DFT results

ZrAl<sub>2</sub> in P6<sub>2</sub>22, No. 180 | DFT (r2SCAN) | volume: 19.3 Å³/atom